First-principles data

* BaHg2O2 in C2/m: r2SCAN highest AO figure of merit for longitudinal acoustic waves 262.34 10⁻¹⁵ s³/kg, maximum Brillouin figure of merit n⁷p²/(ρv) 1393.7 10⁻⁹ m² s/kg
* RbIClF in Cm: r²SCAN+rVV10 highest AO figure of merit for longitudinal acoustic waves 127.9 10⁻¹⁵ s³/kg, maximum Brillouin figure of merit n⁷p²/(ρv) 841.6 10⁻⁹ m² s/kg